Calculated properties

r²SCAN predicts that Mo3Mn3B8 [Pmm2] has a net magnetic moment μ of 0.00 μB per atom.
r²SCAN gives C49 ZrSi2 a net magnetic moment μ of 0.00 μB per atom.